First-principles data

Calculations on KVBr3 (space group Pnma, #62) with r2SCAN+rVV10 yield a volume of 28.4 Å³ per atom. Calculations on ThPt5Ge (space group R-3m, #166) with r2SCAN yield a density of 17.03 g/cm³, an energy above competing phases of 31 meV/atom, a cohesive energy of 6.27 eV/atom and a states at Fermi level of 0.30 per eV per atom. With r2SCAN, we obtain for NiB (nickel monoboride) (space group Pbca, #61) a density of 7.17 g/cm³, an energy above competing phases of 188 meV/atom, a cohesive energy of 5.48 eV/atom and a states at Fermi level of 0.41 per eV per atom. In experiments on NiB (CrB type, Cmcm), the density is 7.13 g/cm³. Calculations on Li2ZnSiS4 (space group I-42m) with HSE06 yield a calculated band gap of 3.89 eV. Measurements on Li2ZnSiS4 (orthorhombic) find a band gap of 3.9 eV.